{"compound": "alpha-quartz SiO2", "space_group": "P3221", "system": "S on O's site next to Sn on Si's site, net spin 1 μB at charge +3 and 0 μB at charge +2, in a metastable form at charge +2", "method": "DD-r2SCAN", "remark": "it has rearranged away from the named sites; one charge is never the lowest (negative U); an unsure charge correction", "mass-weighted structural difference ΔQ = (Σ mi ΔR_i²)^½ between charge states +3 and +2 [amu^½ Å]": 5.25, "largest single-atom relaxation between charge states +3 and +2 [angstrom]": 0.33}
{"compound": "MgZnO₂", "space_group": "Pmc2₁, No. 26", "system": "point defect Ru_Mg, an ordered alloy", "method": "r2SCAN meta-GGA", "remark": "the spin is unsure", "number of unpaired electrons in the +3 charge state": 1, "number of unpaired electrons in the +2 charge state": 0.0, "number of unpaired electrons in the +1 charge state": 5, "number of unpaired electrons in the 0 charge state": 4, "Ru local moment for q = +3 (PAW sphere) [μ_B]": 0.69, "Ru local moment for q = +1 (PAW sphere) [μ_B]": 3.69}
{"compound": "4H-SiC", "system": "point defect Nb_Si, 4H polytype, quasi-cubic (k) Si site, neutral, 1 unpaired electron, 1e20 defects/cm³, 300 K, relaxation-time approximation", "method": "HSE06 (partly with r2SCAN force constants) + T-matrix and Boltzmann transport", "remark": "the same calculation in r2SCAN missed its lab check; leaves out scattering by the defect's spin or reorientation; rough, as its electronic state depends on the k-points; the force constants are rough", "phonon frequency at 50% cumulative lattice thermal conductivity [THz]": 5.6, "phonon MFP Λ at κ_cum/κL = 50% [nm]": 98}
{"compound": "Si₀.₅Ge₀.₅(100)-(2×1) slab with every dimer atom bonded to a single Cl", "system": "etch step Cl2(g) → Cl (held as an anion, near the surface but with no covalent bond to it) + Cl (on the site's own Ge and its neighbour Si), with the surface's Ge-Si (the named bond) parted (the first reaction of Cl2 near the Ge-Si dimer bond of (*Si)2(*SiCl)GeCl), near the site: one Si atom starts bonded to Cl at 2.04, Ge at 2.38, Ge at 2.39, Ge at 2.46 Å, 1.22 nm² cell", "method": "RPBE//r2SCAN+rVV10", "remark": "r2SCAN+rVV10 missed its lab check on barriers; another bond may react more easily; one random arrangement of the alloy", "intrinsic barrier from the adsorbed state [eV]": 1.01, "transition-state energy vs. reactants at infinite separation [eV]": 1.13, "reverse activation energy [eV]": 0.40, "overall barrier height, max(Ej − Ei) for state j after state i [eV]": 1.13}
{"compound": "ScAl", "space_group": "Pm3̄m, No. 221", "system": "He trapped at a vacancy of Al, He next to 8 Sc and 6 Al", "method": "r2SCAN meta-GGA", "Bader charge on He [e]": -0.13, "Bader atomic volume of helium [Å^3]": 7.0}
{"compound": "α-Al₂O₃(0001) slab with O exchanged for 2 F at a density of 5.1 per nm², starting from the clean surface", "system": "recoil ejection of AlF from the surface, kick along the outward normal to the group AlF as a whole, which has 2 Al-O and 2 Al-F bonds to the surface and whose Al lies 1.15 Å below the highest atom, 1.37 nm² cell at 0 K, one trajectory after a recoil of 7.644 eV, the departing fragment being the kicked atoms with any ligands that hung on them, less any that have broken away", "method": "r2SCAN molecular dynamics", "remark": "may be off, as the trajectory didn't conserve energy well", "sum of the atomic-sphere magnetic moments of the departing fragment at 9.29 fs [μ_B]": 0.00, "sum of the atomic-sphere magnetic moments of the departing fragment at 21.17 fs [μ_B]": 0.00, "sum of the atomic-sphere magnetic moments of the departing fragment at 35.74 fs [μ_B]": 0.00, "sum of the atomic-sphere magnetic moments of the departing fragment at 63.8 fs [μ_B]": 0.00, "sum of the atomic-sphere magnetic moments of the departing fragment at 102.75 fs [μ_B]": 0.00, "sum of the atomic-sphere magnetic moments of the departing fragment at 141.75 fs [μ_B]": 0.00}
{"compound": "a C dangling bond (backed by three Si) near the interface of SiO2 on the polar faces of 4H-SiC", "system": "0.8 Å into the 4H-SiC from interface 2, the C face, (000-1), of 4H-SiC against SiO2, total charge 0, reaction: C• + NH3 → C-NH2 + H", "method": "r2SCAN meta-GGA", "remark": "one path at one site in one model; only H's modes are counted; not checked against measurements", "zero-point energy correction to the forward activation energy, with hydrogen [eV]": -0.232, "zero-point correction to the forward migration or reaction barrier for ²H [eV]": -0.164, "zero-point energy correction to the reverse barrier for hydrogen [eV]": 0.063, "ΔE_ZPE,rev (D) [eV]": 0.045, "ZPE correction to the reaction energy (H) [eV]": -0.296, "zero-point energy correction to the reaction energy, with deuterium [eV]": -0.209}
{"compound": "a-InGaZnO (In:Ga:Zn = 1:4:1)", "system": "O atom (bonded to 1 In and 3 Ga at 1.95 to 2.30 Å), defect-free, quenched sample 5", "method": "r2SCAN with semicore states", "remark": "such values missed their lab check; a learned potential made the glass", "oxygen-17 quadrupolar coupling C_Q [MHz]": 2.14}